1. uncovered (0001) face of cobalt, F atom (bonded to 3 Co of the surface) of reacted MoF6 (split into F5Mo (on Co) and F (on Co)), coverage 1.19 × 10¹⁴ cm⁻²: r2SCAN+rVV10 (remark: other products may be lower) shortest F–Co bond length to the surface 1.98 Å, distance from F to the farthest surface Co atom bonded to it 2.19 Å, z − z(top heavy atom of the adsorbate-free surface) 1.4 Å